DFT results

According to GW (G0W0 from PBE), Mg$_{2}$SSe (space group #123) (-0.75% uniaxial strain along [110]) has a calculated bandgap energy of 3.45 eV.

At the r2SCAN level, GeBi$_{3}$SbTe$_{7}$ (space group #156) (+3% biaxial strain in the (0001) plane, other dimensions held) shows a calculated bandgap energy of 0.50 eV.

According to HSE06@PBE, a two-dimensional crystal of In$_{2}$SeS has a calculated bandgap energy of 2.55 eV.

At the PBEsol level, Al$_{2}$O$_{3}$ (space group #148) shows a calculated bandgap energy of 5.81 eV. As measured, Al2O3 (phase not stated) has a band gap of 8.8 eV.

According to PBEsol0, C (space group #227) (+3.6% biaxial strain in the (001) plane, other dimensions held) has a calculated bandgap energy of 4.90 eV. Measurements on unstrained C (diamond, Fd-3m) find a band gap of 5.4 eV (0 K).

According to LDA, a two-dimensional crystal of HfPbSe$_{2}$Te$_{2}$ has a calculated bandgap energy of 0.00 eV.

At the HSE06@PBE level, BaPbZr$_{2}$O$_{6}$ (space group #123) (at 5 GPa) shows a calculated bandgap energy of 4.86 eV.

At the rev-vdW-DF2 level, GaCBr (space group P-3m1) (on the lattice of GaCI) shows a calculated bandgap energy of 0.00 eV.